When NiCoFe2P8 (100) (space group P1) (slab: large) is calculated with r²SCAN, the DFT-r2SCAN adsorption energy of atomic hydrogen is -0.60 eV.